Calculated properties

| formula | symmetry | functional | atomic volume [Å³/atom] |
|---|---|---|---|
| Ca6NP3 | No. 146 | r²SCAN | 25.2 |